Task: estimate the r²SCAN+rVV10//rev-vdW-DF2 result for the elementary step MoOCl$_{4}$* → MoOCl$_{3}$* + Cl* on Si-covered Mo(110) with 10.7 preadsorbed Si atoms per nm² (surface cell area 1.12 nm²) (remark: the same calculation in rev-vdW-DF2 missed its lab check on clean surfaces' barriers; the surface itself rearranges; an adsorbed state may be short-lived; it may split as it lands; a ligand has nearly left the adsorbed molecule).
Answer: activation barrier from the adsorbed reactant 0.12 eV